* amorphous SiO2 film surface with an areal OH density of 4.1/nm², reaction [C4H10O2Si]H* + Ru(EtCp)2 → [C4H10O2Si]Ru(EtCp)* + EtCpH (Ru(EtCp)2 = bis(ethylcyclopentadienyl)ruthenium) at a full inhibitor layer of butyltrihydroxysilane (bound by Si(nBu)(OH)3 + H* → SiC4H11O2* + H2O; 2.8 per nm²), less one molecule per cell,, A = 1.45 nm² per cell: rev-vdW-DF2//r2SCAN+rVV10 (remark: not checked against measurements; an unconfirmed saddle; one patch of a glass that a learned potential made; the slab has a lower form) transition-state energy (relative to the separated reactants) 1.12 eV, activation barrier (from the adsorbed state) 2.09 eV
* amorphous Si36O75H6 cell representing SiO2 with one OH per six silicon atoms, reaction Si-OH + HF → Si-F + H2O of one molecule with one Si-OH bond, minimum over the sampled bonds of this type: rev-vdW-DF2 on r2SCAN+rVV10 geometries (remark: barely checked against measurements; the glass is a bond-switching model; probably about 0.2 eV too low, to judge by coupled cluster on molecules) transition-state energy (relative to the free gas and the empty glass) 0.35 eV
* amorphous InGaZnO4, reaction In-O + H2O → In-OH + H-O of one molecule with one In-O bond, at one 2.27 Å bond picked as typical, with the attacked In bonded to 6 O, and the leaving O to 2 Ga, 1 Zn and 1 In at angles of 95°, 96° and 96° to the bond: r2SCAN+rVV10 (remark: barely checked against measurements; a learned potential made the glass; other bonds change too; probably about 0.2 eV too low, to judge by coupled cluster on molecules; the search is unsure in glasses with a metal; the attacked bond doesn't fully break; a higher saddle may lie on the way) transition-state energy (relative to the free gas and the empty glass) 1.16 eV
* amorphous hydrogenated silicon carbide (a-SiC:H) containing 42 at.% hydrogen (Si40C44H60 model), reaction Si-CH3 + H2 → Si-H + CH4 of one molecule with one Si-CH3 bond, for cleavage of one typical Si–C bond of length 1.86 Å, Si center bound to 4 C, departing C bound to 3 H and 1 Si, angles at C of 107°, 113° and 114° to the bond: r2SCAN on r2SCAN+rVV10 geometries (remark: barely checked against measurements; the glass is a bond-switching model; other bonds change too; probably about 0.2 eV too low, to judge by coupled cluster on molecules) transition-state energy (relative to the free gas and the empty glass) 2.99 eV, activation barrier (from the molecule's lowest state beside the bond) 2.93 eV
* clean ruthenium (0001) surface, reaction RuO4 → RuO3* + O* at a full inhibitor layer of ethanol (bound by EtOH → C2H5O* + ½ H2; 5.7 per nm²), less one molecule per cell,, A = 1.57 nm² per cell: optB88-vdW//r2SCAN+rVV10 (remark: not checked against measurements; an unconfirmed saddle; other bonds change too; the inhibitors move aside, over an unknown barrier) transition-state energy (relative to the separated reactants) -4.51 eV, shift of the transition-state energy by the inhibitor (inhibited less uninhibited surface, each at its best site) 0.06 eV
* amorphous HfO2 with 6.7 OH per nm², reaction O-[C4H12NSi]* + Hf(NEtMe)4 → O-Hf(NEtMe)3* + [C4H12NSi]NEtMe (Hf(NEtMe)4 = tetrakis(ethylmethylamido)hafnium) at a full inhibitor layer of bis(dimethylamino)dimethylsilane (bound by SiMe2(NMe2)2 + H* → SiC4H12N* + C2H7N; 1.7 per nm²), 1.19 nm² cell: r2SCAN+rVV10 (remark: not checked against measurements; a higher saddle may lie on the way; from a constrained structure, not a true saddle; one patch of a glass that a learned potential made; other bonds change too; the true top may be higher) transition-state energy (relative to the separated reactants) 0.89 eV, activation barrier (from the adsorbed state) 1.92 eV
* m-ZrO2(-111) hydroxylated with 4.5 bridging OH nm⁻², reaction Ru(tmm)(CO)3 → Ru(tmm)(CO)2* + CO (Ru(tmm)(CO)3 = tricarbonyl(trimethylenemethane)ruthenium) at a full inhibitor layer of butylphosphonic acid (bound by BuPO3H2 + OH* → PC4H10O3* + H2O; 4.5 per nm²), A = 1.33 nm² per cell: r2SCAN+rVV10 (remark: not checked against measurements; a surface atom is drawn up, over an unknown barrier; from a constrained structure, not a true saddle; the reference layer relaxed to a lower form) transition-state energy (relative to the separated reactants) 7.84 eV, activation barrier (from the adsorbed state) 8.45 eV, shift of the transition-state energy by the inhibitor (inhibited less uninhibited surface, each at its best site) 7.14 eV
* clean tungsten (110) surface, reaction Hf(OtBu)4 → C16H35HfO4* + H* (by C-H scission; Hf(OtBu)4 = tetrakis(tert-butoxo)hafnium) at a full inhibitor layer of ethanol (bound by EtOH → C2H5O* + ½ H2; 6.7 per nm²), A = 1.48 nm² per cell: optB88-vdW//r2SCAN+rVV10 (remark: not checked against measurements; an unconfirmed saddle) transition-state energy (relative to the separated reactants) 1.74 eV, activation barrier (from the adsorbed state) 2.85 eV, shift of the transition-state energy by the inhibitor (inhibited less uninhibited surface, each at its best site) 4.09 eV
* clean Si(001)-(2×1) surface with rebonded SB step edges, reaction AsH2C(CH3)3(g) → AsHC(CH3)3* + H* (dissociative adsorption) at two neighbouring rebonded atoms at a step's foot (bare Si and bare Si), A = 4.73 nm² per surface cell: RPBE//r2SCAN+rVV10 (remark: r2SCAN+rVV10 missed its lab check on barriers; the steps were kept buckled, though a level form with spins is lower in some methods) transition-state energy (relative to the separated reactants) -0.56 eV
* amorphous SiOₓ with x = 1.75 (modelled as Si40O70), reaction Si-Si + HF → Si-F + H-Si of one molecule with one Si-Si bond, at one 2.32 Å bond picked as typical, with the attacked Si bonded to 3 O and 1 Si, and the leaving Si to 2 O and 2 Si at angles of 106°, 106° and 117° to the bond: r2SCAN on r2SCAN+rVV10 geometries (remark: barely checked against measurements; the glass is a bond-switching model; other bonds change too; probably about 0.2 eV too low, to judge by coupled cluster on molecules) transition-state energy (relative to the free gas and the empty glass) 1.95 eV, activation barrier (from the molecule's lowest state beside the bond) 1.87 eV
* silicon-rich hydrogenated amorphous silicon nitride (SiN:H) with 13% H (modelled as Si52N56H16), reaction Si-H + H2O → Si-OH + H2 of one molecule with one Si-H bond, at one 1.49 Å bond picked for a low transition state and for a low product, with the attacked Si bonded to 2 H and 2 N, and the leaving H to 1 Si: rev-vdW-DF2 on r2SCAN+rVV10 geometries (remark: barely checked against measurements; the glass is a bond-switching model; probably about 0.2 eV too low, to judge by coupled cluster on molecules) transition-state energy (relative to the free gas and the empty glass) 0.92 eV, activation barrier (from the molecule's lowest state beside the bond) 1.34 eV
* amorphous hydrogenated silicon carbonitride (a-SiCN:H) containing 39 at.% hydrogen (Si36N22C28H54 model), reaction Si-H + CH3OH → Si-OCH3 + H2 of one molecule with one Si-H bond, minimum over the sampled bonds of this type: r2SCAN on r2SCAN+rVV10 geometries (remark: barely checked against measurements; the glass is a bond-switching model; probably about 0.2 eV too low, to judge by coupled cluster on molecules) transition-state energy (relative to the free gas and the empty glass) 1.23 eV
* clean molybdenum (110) surface, reaction Hf(NMe2)4 → Hf(NMe2)3* + NMe2* (Hf(NMe2)4 = tetrakis(dimethylamido)hafnium) at a full inhibitor layer of (dimethylamino)trimethylsilane (bound by SiMe3(NMe2) → SiC5H14N* + ½ H2; 2.0 per nm²), A = 1.54 nm² per cell: rev-vdW-DF2//r2SCAN+rVV10 (remark: not checked against measurements; the inhibitors move aside, over an unknown barrier) transition-state energy (relative to the separated reactants) 1.00 eV, activation barrier (from the adsorbed state) 1.50 eV, shift of the transition-state energy by the inhibitor (inhibited less uninhibited surface, each at its best site) 3.74 eV, reaction energy (from the separated reactants to the adsorbed products) 0.74 eV
* amorphous Al2O3 film surface with an areal OH density of 7.2/nm², reaction [C4H10O3P]* + Mo(CO)6 → [C4H10O3P]Mo(CO)5* + CO at a full inhibitor layer of butylphosphonic acid (bound by BuPO3H2 + OH* → PC4H10O3* + H2O; 5.4 per nm²), A = 1.11 nm² per cell: rev-vdW-DF2//r2SCAN+rVV10 (remark: not checked against measurements; a higher saddle may lie on the way; from a constrained structure, not a true saddle; one patch of a glass that a learned potential made; the constraint may raise the top; the reference layer relaxed to a lower form; the slab has a lower form) transition-state energy (relative to the separated reactants) 2.04 eV, activation barrier (from the adsorbed state) 2.43 eV
* amorphous Si3N4 film surface with NH2 and NH site densities of 4.3 and 4.3 nm⁻², respectively, reaction WF6 → WF5* + F* (opening one of the surface's Si-N bonds), A = 1.16 nm² per cell: HSE06-D3(BJ)//r2SCAN+rVV10 (remark: r2SCAN+rVV10 missed its lab check on barriers; a higher saddle may lie on the way; an unconfirmed saddle; its edge-sharing tetrahedra may be unusually reactive; one patch of a glass that a learned potential made; the slab has a lower form) transition-state energy (relative to the separated reactants) -0.49 eV
* clean TiN(100), reaction [C4H10O3P]* + Mo(cht)(CO)3 → [C4H10O3P]Mo(cht)(CO)2* + CO (Mo(cht)(CO)3 = tricarbonyl(cycloheptatriene)molybdenum) at a full inhibitor layer of butylphosphonic acid (bound by BuPO3H2 → PC4H10O3* + ½ H2; 5.6 per nm²), less one molecule per cell,, A = 1.78 nm² per cell: rev-vdW-DF2//r2SCAN+rVV10 (remark: not checked against measurements; a higher saddle may lie on the way; a spectator ligand has slipped on or left its metal) transition-state energy (relative to the separated reactants) 3.36 eV
* a-GeO2, reaction Ge-O + H2 → Ge-H + H-O of one molecule with one Ge-O bond, at one 1.77 Å bond selected for low transition-state and product energies, attacked Ge coordinated by 4 O, leaving O by 2 Ge, Ge–O–Ge angle 114°: PBE0-D3(BJ) on r2SCAN+rVV10 geometries (remark: barely checked against measurements; a learned potential made the glass; probably about 0.2 eV too low, to judge by coupled cluster on molecules; reducing the cations instead may be far more favourable) transition-state energy (relative to the free gas and the empty glass) 1.44 eV, activation barrier (from the molecule's lowest state beside the bond) 1.26 eV
* borophosphosilicate glass with three B and two P to 14 Si (modelled as Si28B6P4O75), reaction Si-O + H2O → Si-OH + H-O of one molecule with one Si-O bond, at one 1.62 Å bond picked for a low transition state, with the attacked Si bonded to 4 O, and the leaving O to 2 Si at an angle of 133° to the bond: PBE0-D3(BJ) on r2SCAN+rVV10 geometries (remark: barely checked against measurements; the glass is a bond-switching model; probably about 0.2 eV too low, to judge by coupled cluster on molecules) transition-state energy (relative to the free gas and the empty glass) 0.42 eV, activation barrier (from the molecule's lowest state beside the bond) 1.33 eV
* clean copper (111) surface, reaction [C6H6N]* + CoCp2 → C5H5* + [C6H6N]Co(C5H5) (CoCp2 = bis(cyclopentadienyl)cobalt) at a full inhibitor layer of aniline (bound by aniline → C6H6N* + ½ H2; 5.4 per nm²), less one molecule per cell,, A = 1.48 nm² per cell: optB88-vdW//r2SCAN+rVV10 (remark: not checked against measurements; a lower path may exist; an inhibitor lifts off the surface, over an unknown barrier; from a constrained structure, not a true saddle) transition-state energy (relative to the separated reactants) 3.35 eV, activation barrier (from the adsorbed state) 4.30 eV
* amorphous MoO3 with 4.1 OH per nm² (a model of molybdenum's native oxide), reaction O-H* + MoO2Cl2 → O-MoO2Cl* + HCl at a full inhibitor layer of (dimethylamino)trimethylsilane (bound by SiMe3(NMe2) + H* → SiC3H9* + C2H7N; 2.7 per nm²), less one molecule per cell,, 1.46 nm² cell: optB88-vdW//r2SCAN+rVV10 (remark: not checked against measurements; from a constrained structure, not a true saddle; one patch of a glass that a learned potential made) transition-state energy (relative to the separated reactants) -0.28 eV, activation barrier (from the adsorbed state) 0.77 eV, shift of the transition-state energy by the inhibitor (inhibited less uninhibited surface, each at its best site) -0.27 eV
* clean cobalt (0001) surface, reaction [C5H7O2]* + Hf(NMe2)4 → NMe2* + [C5H7O2]Hf(NMe2)3* (Hf(NMe2)4 = tetrakis(dimethylamido)hafnium) at a full inhibitor layer of acetylacetone (enol) (bound by Hacac → C5H7O2* + ½ H2; 2.7 per nm²), A = 1.47 nm² per cell: optB88-vdW//r2SCAN+rVV10 (remark: not checked against measurements; a higher saddle may lie on the way; an unconfirmed saddle) transition-state energy (relative to the separated reactants) 1.41 eV, activation barrier (from the adsorbed state) 2.31 eV
* organosilicate glass (SiCOH) with one methyl group to each Si (modelled as Si22C22O33H66), reaction Si-O + HCl → Si-Cl + H-O of one molecule with one Si-O bond, at one 1.61 Å bond picked as typical, with the attacked Si bonded to 3 O and 1 C, and the leaving O to 2 Si at an angle of 149° to the bond: PBE0-D3(BJ) on r2SCAN+rVV10 geometries (remark: barely checked against measurements; the glass is a bond-switching model; probably about 0.2 eV too low, to judge by coupled cluster on molecules) transition-state energy (relative to the free gas and the empty glass) 1.30 eV, activation barrier (from the molecule's lowest state beside the bond) 1.78 eV
* amorphous WO3 with 4.1 OH/nm² (model of the native oxide on W), reaction O-H* + MoO2Cl2 → O-MoO2Cl* + HCl at a full inhibitor layer of ethanol (bound by EtOH + OH* → C2H5O* + H2O; 3.4 per nm²), less one molecule per cell,, A = 1.46 nm² per cell: ωB97M-V//r2SCAN+rVV10 (remark: not checked against measurements; from a constrained structure, not a true saddle; one patch of a glass that a learned potential made) transition-state energy (relative to the separated reactants) 0.20 eV, activation barrier (from the adsorbed state) 1.01 eV, shift of the transition-state energy by the inhibitor (inhibited less uninhibited surface, each at its best site) 0.40 eV
* carbon-doped oxide (SiCOH) with one CH3 for every three Si (amorphous Si30C10O55H30 model), reaction Si-CH3 + NH3 → Si-NH2 + CH4 of one molecule with one Si-CH3 bond, at one 1.84 Å Si–C linkage selected for a low-energy saddle point, target Si bonded to 3 O and 1 C, leaving C to 3 H and 1 Si, with Si–C–X angles of 107°, 113° and 114°: PBE0-D3(BJ) on r2SCAN+rVV10 geometries (remark: barely checked against measurements; the glass is a bond-switching model; probably about 0.2 eV too low, to judge by coupled cluster on molecules) transition-state energy (relative to the free gas and the empty glass) 1.89 eV, activation barrier (from the molecule's lowest state beside the bond) 1.88 eV